{"compound": "amorphous SiO2 with 4.1 OH per nm²", "system": "reaction O-[C4H12NSi]* + TiCl4 → O-TiCl3* + [C4H12NSi]Cl at a full inhibitor layer of bis(dimethylamino)dimethylsilane (bound by SiMe2(NMe2)2 + H* → SiC4H12N* + C2H7N; 2.1 per nm²), 1.45 nm² cell, gas at 10 Pa", "method": "transition-state theory on rev-vdW-DF2//r²SCAN+rVV10", "remark": "not checked against measurements; one patch of a glass that a learned potential made; the slab has a lower form; with estimated vibrations", "log₁₀ of the net reaction rate per surface site (s⁻¹) at 150 °C, side reactions ignored": -14.9, "log₁₀ of the net reaction rate per surface site (s⁻¹) at 250 °C, side reactions ignored": -12.1, "log₁₀ of the net reaction rate per surface site (s⁻¹) at 350 °C, side reactions ignored": -10.2}
{"compound": "non-crystalline Si3N4 with 4.3 surface NH2 and 4.3 surface NH per square nanometer", "system": "reaction [C2F3O2]* + Hf(NMe2)4 → NMe2* + [C2F3O2]Hf(NMe2)3 (Hf(NMe2)4 = tetrakis(dimethylamido)hafnium) at a full inhibitor layer of CF3COOH (bound by CF3COOH + NH2* → C2O2F3* + NH3; 3.4 per nm²), less one molecule per cell,, supercell area 1.16 nm², p_gas = 10 Pa", "method": "transition-state theory on r²SCAN+rVV10", "remark": "not checked against measurements; an unconfirmed saddle; its edge-sharing tetrahedra may be unusually reactive; one patch of a glass that a learned potential made; the slab has a lower form; with estimated vibrations", "log₁₀ of the net reaction rate per surface site (s⁻¹) at 150 °C, side reactions ignored": -22.1, "log₁₀ of the net reaction rate per surface site (s⁻¹) at 250 °C, side reactions ignored": -19.0, "log₁₀ of the net reaction rate per surface site (s⁻¹) at 350 °C, side reactions ignored": -16.9}